First-principles data

Formula; Symmetry; Case; measured; Theory; Remark; Result
Al6As5Sb; #156; -; -; GFN1-xTB (tight binding); -; atomic volume 22.3 Å^3/atom
Rb3HCl2; #164; -; -; LDA; -; "mean high-frequency relative permittivity 2.551; long-wavelength index of refraction (isotropic average) 1.597; Δn (ne − no) -0.001"
MgMo2Si2; #127; -; -; PET-OMat-S (machine-learned potential); -; min. optical phonon freq. at Γ (imag. as negative) 143.5 cm^-1
PbBeZn2S4; P3m1; -; -; HSE; -; calculated energy gap 1.39 eV
Na2BiH; #107; -; -; MS2; -; hole eff. mass (directional harmonic avg.) 0.224 m_0
ordered Zn0.5Cd0.5O; #123; +2.4% [001] uniaxial strain; -; PBEsol+U; -; min. optical phonon freq. at Γ (imag. as negative) -208.0 cm^-1
ordered CsO4I0.5Br0.5; #119; (001) plane strained biaxially by +1.5%, remaining dimensions unchanged; -; DD-RSH-CAM; -; calculated lowest direct bandgap 8.248 eV
Ge2MgSe2Te; #71; -; -; r²SCAN; doubtful; electron effective mass m* 0.24 m_0
PbHg4Te5; #44; -; -; HSE; -; atomic volume 37.7 Å^3/atom
Hf2RhCu3; #99; at 16 gigapascals; -; r²SCAN; -; calculated energy gap 0.00 eV
ordered GeS0.5Se0.25Te0.25; #8; at 1.5 gigapascals; -; HSE; -; calculated energy gap 0.43 eV
Mg2ZnO3; #156; at 3 gigapascals; -; PET-OMat-S (machine-learned potential); -; "orientation-averaged phonon thermal conductivity at 300 K 32.47 W/(m K); lattice contribution to the thermal conductivity normal to the c axis at 300 K 40.30 W/(m K); c-axis κ_lat at 300 K 16.82 W/(m K); average κL at 300 K (isotopically pure) 35.14 W/(m K)"
Cd7S6Se; R3m; -; -; PBEsol+D3(BJ); -; electron effective mass m* 0.10 m_0
VCu3; #225; -; -; GGA-PBEsol; -; atomic volume 11.8 Å^3/atom
Li3As; Fm-3m; -; -; GGA-PBEsol; -; ω_max(Γ) of the simulation cell 383.8 cm^-1
K3InBr4; #139; (001) plane strained biaxially by +3.6%, remaining dimensions unchanged; -; LDA; -; calculated energy gap 2.30 eV
ordered Cs0.75Rb0.25Br; #65; +3% [001] uniaxial strain; -; DD-RSH-CAM; -; calculated lowest direct bandgap 7.552 eV
PbCdSSe; #186; -; -; LDA; -; atomic volume 30.3 Å^3/atom
ordered HgSi0.25Ge0.75Te; #156; -0.75% isotropic strain within the (0001) plane; -; GGA-PBEsol; -; "DOS near EF (about ±0.4 eV) 0.320 states/eV per atom; strain energy Es 0.580 meV per atom; average in-plane stress (σxx + σyy)/2 (tensile > 0) -0.407 GPa"
ordered TiS0.5Se1.25Te0.25; #156; -; -; HSE06+D3(BJ); -; DOS near EF (about ±0.4 eV) 0.212 states/eV per atom
Ba2RuTaO6; #225; -; -; GGA-PBEsol; -; atomic volume 13.0 Å^3/atom
Rh5Ni; #123; +1% [001] uniaxial strain; -; GGA-PBEsol; -; "DOS near EF (about ±0.2 eV) 1.472 states/eV per atom; strain energy Es 1.198 meV per atom; σ (uniaxial, tension positive) 2.665 GPa"
Cs2TaF4; #69; -; -; LDA; -; "DOS near EF (about ±0.4 eV) 0.674 states/eV per atom; ω_max(Γ) of the simulation cell 491.2 cm^-1"
palladium; #225; (110) plane strained biaxially by +1.6%, remaining dimensions unchanged; unstrained Pd (Fm-3m): band gap = 0 eV (a metal, no gap); HSE; -; calculated energy gap 0.00 eV
Li4NCl; #166; -0.5% isotropic strain within the (0001) plane; -; rev-vdW-DF2; -; atomic volume 12.8 Å^3/atom
aluminum monotelluride; #225; -1.5% [001] uniaxial strain; -; SCAN; -; "DOS near EF (about ±0.2 eV) 0.418 states/eV per atom; mean carrier speed at the Fermi energy 10.32 10⁵ m/s; strain energy Es 1.635 meV per atom; σ (uniaxial, tension positive) -1.582 GPa"
Cs2AgCl; #123; -; -; SevenNet-l3i5 (machine-learned potential); -; "second-order elastic constant C44 3.76 GPa; Voigt-Reuss-Hill Poisson ratio ν_VRH 0.253; aggregate compressional wave velocity VP 2.093 km/s; transverse elastic wave velocity in the polycrystal 1.204 km/s; elastic-constant Debye temperature TD 114.9 K"
Sb2S5; Fdd2; -; -; GGA-PBEsol; -; calculated energy gap 1.94 eV
Co2PtAl3; #123; -; -; r²SCAN; -; heat of formation -0.67 eV/atom
W3Mn; #225; -; -; HSE; -; incompressibility 237 GPa
C6N6O3; #176; at 2 gigapascals; -; MACE-MPA-0+D3(BJ) (machine-learned potential); "doubtful: it relaxed to a cell whose proportions differ from the given one's by over 8%; without LO-TO splitting"; maximum zone-center phonon frequency (no LO-TO splitting) 2214 cm^-1
K2MoOF5; #107; -; -; optB88-vdW; -; maximum site-projected spin moment 0.815 Bohr magnetons